Within transition-state theory with Eckart tunneling on r²SCAN-D4//ωB97X-D3(BJ), the gas-phase reaction Si(CH3)2(N(CH3)2)2 + Si(NH2)(OSiH3)3 → Si(CH3)2(N(CH3)2)(NHSi(OSiH3)3) + HN(CH3)2 (second reactant: a molecular model of an amino group on oxide; surface modeled: silicon oxynitride) (remark: not checked against measurements) is found to have a log10 of the bimolecular rate constant in cm³/(molecule·s) at 100 °C (high-pressure limit) of -32.9, a log10 of the bimolecular rate constant in cm³/(molecule·s) at 200 °C (high-pressure limit) of -29.8, a log10 of the bimolecular rate constant in cm³/(molecule·s) at 300 °C (high-pressure limit) of -27.8 and a log10 of the bimolecular rate constant in cm³/(molecule·s) at 400 °C (high-pressure limit) of -26.3.
Within transition-state theory with Eckart tunneling on ωB97M-V//ωB97X-D3(BJ), the gas-phase reaction Si(CH3)2(N(CH3)2)2 + C6H5OH → Si(CH3)2(OC6H5)(N(CH3)2) + HN(CH3)2 (second reactant: a molecular model of a phenolic hydroxyl; surface modeled: an oxidised carbon mask, or a resist) (remark: not checked against measurements; part of the path wasn't followed, so the barrier may be higher) is found to have a log10 of the bimolecular rate constant in cm³/(molecule·s) at 100 °C (high-pressure limit) of -23.5, a log10 of the bimolecular rate constant in cm³/(molecule·s) at 200 °C (high-pressure limit) of -22.0, a log10 of the bimolecular rate constant in cm³/(molecule·s) at 300 °C (high-pressure limit) of -21.1 and a log10 of the bimolecular rate constant in cm³/(molecule·s) at 400 °C (high-pressure limit) of -20.4.